compound  space group  system  method  remark  result
tetragonal SiGe₇  P4̄m2  -3% uniaxial strain parallel to [001]  GFN1-xTB (tight binding)  doubtful: the gap is so narrow that the bands may be crossed or inverted  computed direct gap E_g,dir 0.048 eV
alpha-Mg₂C₃  -  under 12 GPa pressure  mTASK  -  computed direct gap E_g,dir 3.644 eV
rhombohedral La₂MgTe₄  R3̄m  -  r2SCAN+rVV10  -  computed direct gap E_g,dir 2.097 eV
monoclinic SiC₇  Cm  -  DFT (PBEsol)  -  computed direct gap E_g,dir 2.786 eV
Pb4CdS4Te  I4/m  -  hybrid DFT (HSE06)  -  computed direct gap E_g,dir 1.527 eV
monoclinic C₅H₅Cl₃Zr  P2₁/m  under 1.5 GPa pressure  HSE06+D3  -  computed direct gap E_g,dir 4.615 eV
orthorhombic Al₂Ga₃P₄Sb  Imm2  +3% (001) biaxial strain  DFT (PBEsol)  -  computed direct gap E_g,dir 0.614 eV
cubic GaPtZrLi  F4̄3m  -  hybrid DFT (HSE06)  -  computed direct gap E_g,dir 2.370 eV; directionally averaged hole effective mass (harmonic mean) 0.675 m_e; median photon energy of the optical transitions 3.868 eV
In2SnS4  Cmcm  on the lattice of Sc2SnS4  hybrid DFT (HSE06)  -  computed direct gap E_g,dir 1.332 eV
rhombohedral Al₆Si₅  R3̄c  uniaxial strain ∥ [0001]: +2%, transverse dimensions constant  MN12-SX  -  computed direct gap E_g,dir 1.208 eV; directionally averaged hole effective mass (harmonic mean) 0.392 m_e
Ba2MgS2Br2  I4/mmm  +3.6% biaxial strain in the (001) plane, other dimensions held  hybrid DFT (HSE06)  -  computed direct gap E_g,dir 3.862 eV; E_strain 20.77 meV atom⁻¹; average of the two in-plane principal stresses (tension taken as positive) 2.956 GPa
NiCdF6  R-3  +2% uniaxial strain along [0001]  MN12-SX  -  computed direct gap E_g,dir 4.357 eV